Computed values

G0W0@ωB97X-D3(BJ)//ωB97X-D3(BJ) run on gaseous Cu(nacnac)(CO), name: carbonyl(N,N'-dimethyl-2,4-pentanediiminato)copper (remark: not checked against measurements) finished: binding energy of occupied level 31 counted down from the HOMO, degenerate levels counted once = 35.4 eV
G0W0@ωB97X-D3(BJ)//ωB97X-D3(BJ) run on gaseous MoO2(NH2)(iPr-amd), name: amido(N,N'-diisopropylacetamidinato)dioxomolybdenum (remark: not checked against measurements) finished: binding energy of occupied level 31 counted down from the HOMO, degenerate levels counted once = 25.2 eV, binding energy of occupied level 32 counted down from the HOMO, degenerate levels counted once = 25.9 eV, binding energy of occupied level 33 counted down from the HOMO, degenerate levels counted once = 27.0 eV, binding energy of occupied level 34 counted down from the HOMO, degenerate levels counted once = 27.1 eV, binding energy of occupied level 35 counted down from the HOMO, degenerate levels counted once = 29.6 eV